Within RPBE, interstitial carbon at the coincidence interface joining the (110) face of tetragonal WSi2 to the tantalum-terminated (0001) face of TaN in the WC structure (1 solute per 0.71 nm², 4:9 surface unit cell match, twist angle 0.2°, TaN strain 3.1% and 2.3%) (remark: not checked against measurements; an idealized interface, with no sites tried inside the TaN) is found to have a segregation energy for the energetically preferred site, interstitial solute in bulk WSi2 as reference (negative = stable segregation) of -4.14 eV.
Within r2SCAN, N interstitial at the (112)[1-10] symmetric tilt GB in C11b WSi2 (lowest-energy interstitial site, one solute atom per 0.82 nm²) (remark: not checked against measurements) is found to have an E_seg relative to a bulk WSi2 interstitial site (negative = bound) of -1.55 eV.
Within PBEsol, the t-WSi2(110)/Si-terminated 3C-SiC(111) coincidence interface containing interstitial N (1 solute per 0.71 nm², 4:9 surface unit cell match, twist angle 0.2°, SiC strain -1.7% and -2.5%) (remark: not checked against measurements; an idealized interface, with no sites tried inside the SiC) is found to have a segregation energy for the energetically preferred site, interstitial solute in bulk WSi2 as reference (negative = stable segregation) of -3.62 eV.
interstitial N at the coincidence interface of tetragonal WSi2(110) with N-terminated TiN(111) (one solute atom per 0.71 nm², matched at 4:9 surface cells, rotated by 0.2°, TiN strained by 1.2% and 0.4%) was studied in PBEsol (remark: not checked against measurements; an idealized interface, with no sites tried inside the TiN), where its segregation energy for the energetically preferred site, interstitial solute in bulk WSi2 as reference (negative = stable segregation) equals -3.41 eV.